DFT results

PET-OMat-S (machine-learned potential) predicts that a neutral Al vacancy in YGaAl2 [P4/mmm] (32-atom cell, from the pure elements) has an energy of formation of 0.94 eV.
MACE-MPA-0 (machine-learned potential) gives a neutral Rh vacancy in La4Rh [I41/amd] (30-atom cell, Rh-rich) an energy of formation of 2.21 eV.
r2SCAN gives neutral N in an interstitial position in Ni6In2C [No. 123] (vs. pure elements, 36 atoms/cell) (remark: doubtful: the cell's symmetry or starting geometry may have kept it from a lower structure) an energy of formation of 2.04 eV.
LDA gives a neutral vacant Ga site (next to 1 In and 3 Te) in a sheet of In3Ga3STe5 (vs. pure elements, 60 atoms/cell) (remark: doubtful: it includes the strain energy of another functional's geometry) an energy of formation of 2.53 eV.
BEEF-vdW gives neutral H in an interstitial position in CaCoOS [No. 36] (vs. pure elements, 32 atoms/cell) (remark: doubtful: it includes the strain energy of another functional's geometry) an energy of formation of 0.85 eV.
r2SCAN gives neutral Pd on the Ni site in IrPdNi2Si2 [No. 99] (vs. pure elements, 24 atoms/cell) an energy of formation of 0.52 eV.
PBEsol gives a neutral Tl vacancy in FrTl2F7 [Cmmm] (30-atom cell, from the pure elements) an energy of formation of 9.67 eV.
PBEsol gives a neutral vacant vanadium site in VMoC [No. 156] (vs. pure elements, 27 atoms/cell) an energy of formation of 4.40 eV.
r2SCAN+D3(BJ) gives neutral Ti on the Nb site in Ti2Nb2C3 [No. 2] (vs. pure elements, 28 atoms/cell) an energy of formation of -0.43 eV.
optB86b-vdW predicts that neutral Mo on the Ti site in Ti2MoBi [No. 123] (vs. pure elements, 32 atoms/cell) (remark: doubtful: it includes the strain energy of another functional's geometry) has an energy of formation of 1.28 eV.
r2SCAN predicts that a neutral Ni vacancy in Rh3Ni [I4/mmm] (32-atom cell, Rh-rich) has an energy of formation of 1.59 eV.
HSE06 gives a neutral vacant Na site in Na2Pd3O4 [No. 71] (vs. pure elements, 36 atoms/cell) (remark: doubtful: it includes the strain energy of another functional's geometry) an energy of formation of 2.85 eV.